At the GGA-PBEsol level, S substituting for B (4-fold site) in CrB4 [Pnnm] (12.5% S) shows a density of states N(E) averaged over approximately E_F ± 0.4 eV of 0.314 states/eV per atom.
According to PET-OMat-S (machine-learned potential), the Ta-W-Mo compound Ta₂WMo₂ [Fmmm] has a cell volume per atom of 16.7 A^3/atom.
At the HSE06 hybrid DFT level, a neutral Al-site vacancy (V_Al) (next to 1 Al and 3 Se) in a sheet of ordered AlSe₀.₅S₀.₅ (36-atom simulation cell) (remark: doubtful) shows a CBM depth below vacuum of 5.73 eV.
At the DFT-LDA level, Ga substituting for Sn (next to 3 Ge and 1 Si) in Sn2SiGe3 [P3m1] (1 in 8) shows a density of states N(E) averaged over approximately E_F ± 0.4 eV of 0.139 states/eV per atom.
According to GGA-PBE, neutral interstitial Y (Yᵢ) in YBiO₂Te [I4mm] (relative to the pure elements, supercell of 25 atoms) (remark: doubtful: it includes the strain energy of another functional's geometry) has an energy of formation of 1.59 eV.
According to GGA-PBEsol, a neutral Zr-on-W antisite (Zr_W) in zirconium tungsten silicide (Zr₃W₂Si₃) [P6₃/mcm] (32-atom simulation cell) has a density of states N(E) averaged over approximately E_F ± 0.4 eV of 0.546 states/eV per atom.
At the TPSS level, P substituting for O (P_O) (3-fold site) in magnesium titanium oxide (MgTiO₃) [C2/m] (1 out of 18) shows a net spin magnetisation per cell of 1 μ_B and a maximum spin magnetic moment on a single atom of 0.379 μ_B.
According to BLYP, a (101̄0)-cut slab of cadmium selenide (CdSe) (thickness t ≈ 11 Å) has a theoretical band gap of 1.14 eV.
At the GGA-PBEsol level, BiSbMnFeO₆ [R3] shows a cell volume per atom of 11.8 A^3/atom.
At the AM05 level, Ta substituting for Hf (Ta_Hf) (site 1 of 2) in hafnium niobium nitride (Hf₄NbN₅) [R3̄m] (8.33% Ta-doped) shows a density of states N(E) averaged over approximately E_F ± 0.4 eV of 0.295 states/eV per atom.
At the r2SCAN meta-GGA level, an ultrathin sheet of ordered BiSbSe₀.₅S₀.₅Te₂ (remark: doubtful) shows an ionization energy of 5.04 eV.
At the GGA-PBE level, AlB₃N₄ [Amm2] shows a theoretical band gap of 3.20 eV.